Computed values

formula, system, method, remark, result
chlorine diffusion along the (001) Σ5 twist boundary in fcc Cu, -, GGA-PBEsol, the same calculation in r2SCAN missed its lab check; may depend on the cell's width, "minimum activation energy over directions, referenced to bulk diffusion -0.63 eV; lowest grain-boundary diffusion activation energy relative to bulk, including the segregation energy -1.43 eV"
Sn diffusion along the coincidence interface of Cu(111) with β-Si3N4(0001), "commensurate 9:1 interface supercell, rotated 0°, Si3N4 strained -0.3%/-0.3%", r²SCAN, this method missed its lab check; an idealized interface; may depend on the cell's width, "minimum activation energy over directions, referenced to bulk diffusion -0.02 eV; lowest grain-boundary diffusion activation energy relative to bulk, including the segregation energy -0.45 eV"
Ar diffusion along the Σ5(310)[001] STGB in fcc Rh, -, RPBE, the same calculation in r2SCAN missed its lab check; may depend on the cell's width, "minimum activation energy over directions, referenced to bulk diffusion -0.52 eV; lowest grain-boundary diffusion activation energy relative to bulk, including the segregation energy -2.60 eV"
Si self-diffusion along the Σ5 (210)[001] symmetric tilt grain boundary in diamond-cubic Si, charge 0, r²SCAN, not checked against measurements; not relaxed in its magnetic state, "minimum activation energy over directions, referenced to bulk diffusion -0.84 eV"
O diffusion along the metastable form of the coincidence interface of Mo(110) with two sheets of graphene, "near-coincidence match of 16:22 surface cells, in-plane rotation 6.2°, misfit accommodated by straining graphene -0.1% and -2.6%", rev-vdW-DF2, "the same calculation in r2SCAN missed its lab check; an idealized interface; some host atoms leave their sites in the lowest form; the path in the bulk is nearly flat, and its top is unsure; the clean interface may be only metastable", "minimum activation energy over directions, referenced to bulk diffusion 1.69 eV; lowest grain-boundary diffusion activation energy relative to bulk, including the segregation energy -1.31 eV"
Re diffusion along the Σ7 (21-30)[0001] symmetric tilt grain boundary in hcp Ru, -, r²SCAN, this method missed its lab check; may depend on the cell's width, "minimum activation energy over directions, referenced to bulk diffusion -2.86 eV; lowest grain-boundary diffusion activation energy relative to bulk, including the segregation energy -3.01 eV"